{"compound": "decomposition of Mo(OH)Cl4* to MoCl4* + OH* on the Si-terminated (10-11) facet of hexagonal-phase MoSi2", "method": "rev-vdW-DF2", "remark": "this method puts whole depositions too far uphill; the surface itself rearranges", "energy of reaction with all species adsorbed separately [eV]": -0.11}
{"compound": "the reaction Mo(NH3)(PF3)* → Mo(NH2)(PF3)* + H* on Mo/N-terminated β-Mo2N(001)", "method": "harmonic transition-state theory on rev-vdW-DF2", "remark": "this method missed its lab check on barriers", "log10 of the forward rate constant in s⁻¹ at 200 °C": 6.5, "log10 of the forward rate constant in s⁻¹ at 300 °C": 7.5, "log10 of the forward rate constant in s⁻¹ at 400 °C": 8.2, "log10 of the reverse rate constant in s⁻¹ at 300 °C, per site at unit coverages": -1.6}
{"compound": "pristine GaAs (110) facet", "system": "O atom (bonded to H and C) of intact adsorbed acetic acid, θ = 0.74 nm⁻²", "method": "r2SCAN ΔSCF on r2SCAN+rVV10 geometries", "remark": "not checked against measurements; less sure, as electrons probably drifted into a level that the hole pulls down", "O 1s core-electron binding energy shift (ΔCEBE) relative to the O with bonded neighbours H and C in AcOH vapour [eV]": -1.16, "final-state (screening) part of the O 1s shift (relative to O bonded to H and C in gaseous AcOH) [eV]": -2.41}
{"compound": "amorphous Ga-Zn oxide (Ga:Zn = 5:1)", "system": "Zn atom (bonded to 4 O; 2.64 Å from the defect) at interstitial H (charge +1; as a hydroxyl; nearest metals Ga at 2.5 Å, Ga at 2.5 Å, Zn at 2.6 Å, Zn at 2.9 Å and Ga at 3.1 Å)", "method": "r2SCAN", "remark": "such values missed their lab check; a learned potential made the glass", "electric quadrupole interaction constant C_Q(⁶⁷Zn) [MHz]": -17.2, "asymmetry parameter η of the electric field gradient tensor": 0.61}
{"compound": "amorphous SiO2 with 4.1 OH per nm²", "system": "bis(tert-butylimido)bis(dimethylamido)molybdenum adsorbed on a full inhibitor layer of (dimethylamino)trimethylsilane (bound by SiMe3(NMe2) + H* → SiC3H9* + C2H7N; 2.8 per nm²), 1.45 nm² cell", "method": "optB88-vdW//r2SCAN+rVV10", "remark": "not checked against measurements; one patch of a glass that a learned potential made; the slab has a lower form", "adsorption energy for molecular (undissociated) adsorption, negative if favorable [eV]": -1.01}
{"compound": "unimolecular decomposition of RuF2Cl(g) to RuFCl(g) and F(g)", "method": "r2SCAN-D4//ωB97X-D3(BJ)", "remark": "not checked against measurements", "bond dissociation energy at 0 K [eV]": 3.69}
{"compound": "monoclinic ZrO2", "space_group": "P21/c", "system": "vacancy of O next to a vacancy of Zr, charge -3, spin 1/2, on the O site with 3 Zr at a mean 2.09 Å, about C1 symmetry, nucleus: Zr with 7 O at 2.06 to 2.28 Å, 3.39 Å from the atom with the most spin", "method": "r2SCAN on HSE06 geometries", "spin density integrated over the atom's Voronoi cell [electrons]": 0.013}
{"compound": "Lu5Ni2In4", "space_group": "Pbam", "system": "r2SCAN structure, axes c < a < b", "method": "LAK", "G/A (ballistic) across (111) [×10¹⁵ S/m²]": 0.471}